| Crystal | Space group | Method | Calculated lowest direct bandgap [eV] | Calculated E_g (with SOC) [eV] |
|---|---|---|---|---|
| C32H28N10O4S2 | P-1, triclinic | HSE06 | 2.84 | 2.84 |